Simulation summary

P at the coincidence-site-lattice interface Ir(111)/bcc Ta(110) (solute coverage 1 atom per 0.77 nm², 6:5 coincidence cell, 19.5° rotation, Ta strained 0.8% and -1.3%) was studied in RPBE (remark: not checked against measurements; an idealized interface, with no sites tried inside the Ta), where its min E_seg vs. substitutional solute in bulk Ir (E_seg < 0: segregation favored) equals -1.24 eV.
Within RPBE, fcc Ir Σ5 (001) twist grain boundary containing Cl (areal solute density 1/0.74 nm⁻²) (remark: the same calculation in r2SCAN missed its lab check) is found to have a min E_seg vs. substitutional solute in bulk Ir (E_seg < 0: segregation favored) of -1.84 eV.
Within DFT (PBEsol), S at the coincidence interface of Ir(111) with Ta-terminated WC-type TaN(0001) (one solute atom per 1.02 nm², matched at 16:13 surface cells, rotated by 13.9°, TaN strained by 2.7% and 2.7%) (remark: not checked against measurements; an idealized interface, with no sites tried inside the TaN) is found to have a min E_seg vs. substitutional solute in bulk Ir (E_seg < 0: segregation favored) of -1.07 eV.
P at the coincidence heterointerface of Ir(111) on Si-terminated 3C-SiC(111) (interfacial solute density of one atom per 0.77 nm², 4:3 surface cells in coincidence at 30°, SiC side strained by 1.9% and 1.9%) was studied in DFT (r2SCAN) (remark: not checked against measurements; an idealized interface, with no sites tried inside the SiC), where its min E_seg vs. substitutional solute in bulk Ir (E_seg < 0: segregation favored) equals -1.48 eV.
P at the Ir(111)/α-quartz SiO2(0001) coincidence interface with O-terminated SiO2 (energetically preferred interstitial site, solute coverage of one atom per 0.83 nm², surface unit cells matched 13:4, relative rotation 13.9°, -0.4% and -0.4% strain on SiO2) was studied in DFT (r2SCAN) (remark: not checked against measurements; an idealized interface, with no sites tried inside the SiO2; the partner has distorted), where its dopant or impurity segregation energy, bulk Ir substitutional site as zero (negative if trapped) equals -3.92 eV.
Cl at the Ir/TiN coincidence phase boundary with (111) planes facing each other and Ti-terminated TiN (solute occupying the most compressed Ir site, one per 1.02 nm², surface cells matched 16:13, rotated by 13.9°, TiN strained 0.8% and 0.8%) was studied in DFT (r2SCAN) (remark: not checked against measurements; an idealized interface, with no sites tried inside the TiN), where its dopant or impurity segregation energy, bulk Ir substitutional site as zero (negative if trapped) equals -0.45 eV.
Within DFT (r2SCAN), S at the coincidence interface of Ir(111) with Ti(0001) (one solute atom per 1.02 nm², matched at 16:13 surface cells, rotated by 13.9°, Ti strained by 2.7% and 2.7%) (remark: not checked against measurements; an idealized interface, with no sites tried inside the Ti; the interface's composition is only metastable; a lower structure may exist; a lower, rearranged form isn't counted) is found to have a min E_seg vs. substitutional solute in bulk Ir (E_seg < 0: segregation favored) of -1.56 eV.
Within DFT (r2SCAN), Ti at the Ir/β-Si3N4 coincidence phase boundary, (111) plane of Ir against (0001) plane of β-Si3N4 (energetically preferred interstitial site, solute coverage of one atom per 1.60 nm², surface unit cells matched 25:3, relative rotation 30°, 3.2% and 3.2% strain on Si3N4) (remark: not checked against measurements; an idealized interface, with no sites tried inside the Si3N4) is found to have a dopant or impurity segregation energy, bulk Ir substitutional site as zero (negative if trapped) of -0.58 eV.